* CuGe2As3 (#44), (100)-oriented surface, 7.9 Å thick: DFT-r2SCAN vacuum work function 4.93 eV
* Y3TiO6 (R3): DFT-PBEsol DOS near EF (about ±0.4 eV) 0.397 states/eV per atom, spin polarization around the Fermi energy 80.55 %, Voigt–Reuss–Hill shear modulus 43.84 GPa, isotropic Young's modulus in the Voigt–Reuss–Hill (VRH) scheme 120.2 GPa, largest normal-mode wavenumber at the simulation cell's Brillouin-zone center 588.7 cm-1, max. atomic spin moment ms 0.621 μB
* IrGe4 (#68): DFT-PBEsol heat of formation -0.15 eV atom⁻¹
* Fe2Pt6Ni (#69): DFT-r2SCAN V/N 14.2 Å^3/atom
* ordered Hf0.5Ti0.5NbO4 (#6): r2SCAN+D3(BJ) DOS near EF (about ±0.4 eV) 0.220 states/eV per atom
* ordered Cs0.5K0.5Te0.5Se0.5 (#156): DFT-PBEsol bulk elastic modulus 14 GPa
* Li2CaZrAs4 (#99): PET-OMAD-S (machine-learned potential) elastic constant C44 42.37 GPa, Hill-averaged Poisson ratio 0.278
* ordered Ta0.5Nb0.5As0.5P0.5 (#8), (010)-oriented surface, 5.1 Å thick: PET-OMAD-S (machine-learned potential) specific surface energy 2.64 J m-2
* Nb3S4 (#176), substitutional Ru impurity at the Nb site, 1 out of 12: AM05 DOS near EF (about ±0.4 eV) 0.408 states/eV per atom
* WPt2Ge3 (Pmc21): DFT-HSE06 calculated bandgap 0.00 eV
* CoAg2Cu (R3m): PET-OMat-S (machine-learned potential) Voigt–Reuss–Hill shear modulus 36.41 GPa, isotropic Young's modulus in the Voigt–Reuss–Hill (VRH) scheme 98.95 GPa, elastic constant C11 188.4 GPa, elastic constant C12 99.63 GPa, elastic constant C13 74.46 GPa, elastic constant C33 179.4 GPa
* La14YAl (#123): HSE12 DOS near EF (about ±0.4 eV) 1.104 states/eV per atom
* ZrTi2Ni9 (R-3m), (0001) surface, 18.7 Å film: HSE12s (remark: doubtful: it includes the strain energy of another functional's geometry) specific surface energy 2.25 J m-2
* SrPtZn (#62), substitutional Ga impurity at the Pt site, 1 out of 8: DFT-PBEsol substitutional energy 1.33 eV
* In2GaAs2Sb (#164), (10-10)-oriented surface, 6.8 Å thick: DFT-PBEsol vacuum work function 4.18 eV
* LaBr3, (0001) film, about 11 Å thick, with Cl for the outermost Br: HSEsol calculated bandgap 4.43 eV
* Mg6Pd5Sn (#12), neutral Pd vacancy (site 3 of 3), 24-atom cell, chemical potentials of the pure elements: OFR2 (remark: doubtful: it includes the strain energy of another functional's geometry) defect formation energy 1.32 eV
* CoSeBr (#12), isolated sheet, N = 3 layers: DFT (LDA) electron affinity χ 4.83 eV
* Ruddlesden–Popper Sr3V2O7: HSEsol calculated bandgap 0.00 eV
* SbAlTe3 (#2), (001)-oriented surface, 21.5 Å thick: DFT-HSE06 calculated bandgap 0.28 eV
* Bi3InO6 (#148), substitutional S impurity at the O site (4-fold site), 1 out of 24: GW (G0W0 from r2SCAN) calculated largest gap near EF 3.006 eV, calculated gap between the highest occupied and lowest unoccupied levels 3.006 eV
* Ti6Co7Al16 (#225): DFT (LDA) DOS near EF (about ±0.4 eV) 0.761 states/eV per atom
* Zr2Pd2Au (#63): r2SCAN+D3(BJ)-ATM+SOC DOS near EF (about ±0.2 eV) 0.605 states/eV per atom
* Co3Ga2Sn2 (#12): DFT-r2SCAN V/N 14.9 Å^3/atom
* Y6C2N (#12), (010)-oriented surface, 3.5 Å thick: DFT-r2SCAN mean distance to the closest neighbouring atom 2.215 Å, slab thickness between the outermost nuclei 2.817 Å, minimum interatomic distance 2.190 Å
* Ag4CuZn5 (#123): PET-MAD-S 1.6 (machine-learned potential) Voigt–Reuss–Hill shear modulus 26.14 GPa, isotropic Young's modulus in the Voigt–Reuss–Hill (VRH) scheme 71.75 GPa, elastic constant C11 105.0 GPa, elastic constant C12 85.01 GPa, elastic constant C13 91.28 GPa, elastic constant C33 98.88 GPa
* Cu2HgGeS2Te2 (#42), (110)-oriented surface, 14.5 Å thick: DFT-PBEsol (remark: doubtful: the cells may differ in a second way, such as a distortion that only some of them made, so their differences needn't come from the stated change) electron affinity χ 4.96 eV
* La2Ir2Pt2P3 (#119): DFT-HSE06 (remark: doubtful: it includes the strain energy of another functional's geometry) heat of formation -1.34 eV atom⁻¹
* Cd3ZnSSe3 (Amm2), neutral Se vacancy (next to 3 Cd and 1 Zn), 32-atom cell: RS-DDH calculated largest gap near EF 2.373 eV, calculated gap between the highest occupied and lowest unoccupied levels 2.373 eV
* Ti2Rh9Zn (#123), neutral Ti vacancy, supercell size: 48 atoms: DFT-PBEsol DOS near EF (about ±0.4 eV) 0.978 states/eV per atom
* MgLaRu (#157): DFT-r2SCAN DOS near EF (about ±0.4 eV) 0.560 states/eV per atom
* NiPtAgCuAl4 (#25): DFT-r2SCAN calculated bandgap 0.00 eV